Calculated properties

compound  space group  functional  magnitude of m_s(Cu) with SOC [μ_B]
LiTlCuBr4  #2  r2SCAN+U+rVV10  0.46